First-principles data

Calculations on PbSi5C3Ge3 [#156] with PBEsol yield a formation energy of 0.15 eV/atom.

Calculations on ordered Na0.5Li0.5LaSe2 [#123] with PET-OMAD-S (machine-learned potential) yield a formation energy of -1.61 eV/atom.

Calculations on Re3MoO12 [#123] with r2SCAN (remark: doubtful) yield a formation energy of -1.83 eV/atom.

Calculations on ZnTiNiO4 [#74] with PBE yield a formation energy of -1.90 eV/atom.

Calculations on ordered Si0.5Sn0.5 [#186] with LDA yield a formation energy of 0.15 eV/atom.

With LDA, we obtain for Mn6AuZnN2 [#123] a formation energy of -0.31 eV/atom.

Calculations on Cr3FeAs4 [#10] with r2SCAN (remark: doubtful: it includes the strain energy of another functional's geometry) yield a formation energy of -0.24 eV/atom.

With WC, we obtain for ordered Hf0.25Zr0.5Ti0.25Si [#25] (remark: doubtful: it includes the strain energy of another functional's geometry) a formation energy of -0.58 eV/atom.

With PBEsol, we obtain for Zr2CN [#74] a formation energy of -1.50 eV/atom.

Calculations on NaLiTa2O6 [Cmmm] with MACE-MPA-0+D3(BJ) (machine-learned potential) yield a formation energy of -2.83 eV/atom.

Calculations on ordered Sc0.5In0.5N [#166] with PBE yield a formation energy of -0.76 eV/atom.

Calculations on HfZrMoN3 [#156] with LDA yield a formation energy of -1.57 eV/atom.